amorphous form of InGaZnO4, O atom (neighbours Zn at 2.03 Å (which has 5 O), In at 2.04 Å (4 O), Zn at 2.04 Å (4 O), Zn at 2.15 Å (4 O); 2.38 Å from the defect) at an O vacancy holding one H (charge +1; as H on metal; the missing O was bonded to 1 In, 1 Ga and 1 Zn; nearest metals Ga at 1.8 Å, Zn at 2.1 Å, In at 2.4 Å, Zn at 3.0 Å and Ga at 3.5 Å) by r²SCAN ΔSCF (remark: not checked against measurements; a learned potential made the glass; includes a lasting rearrangement of the glass; without the cell's charged background, about 0.2 eV higher per unit of positive charge) -> O 1s XPS binding energy shift vs. the mean over O atoms in the defect-free film 0.15 eV